Computed values

When a sheet of Sb2Te3 in R-3m (2 layers) is calculated with PBE+D3(BJ), the mean distance to the nearest neighbour is 3.027 Å, the height between the outermost atoms is 17.42 Å and the mean spacing of the layers is 10.04 Å.
We ran DFT-PBEsol on a (100)-oriented Ga2AlP2As surface in I-4m2, no. 119 (slab thickness = 7.8 Å) and found that its mean distance to the nearest neighbour is 2.353 Å, its distance between the film's outermost nuclei is 6.352 Å and its shortest distance between two atoms is 2.322 Å.